Calculated properties

AgCrF6 (R-3)
functional: r2SCAN+U
formation energy: -2.14 eV atom⁻¹

Sr4IrO7 (P-421m)
functional: r2SCAN
mean atomic volume: 18.0 Å³ per atom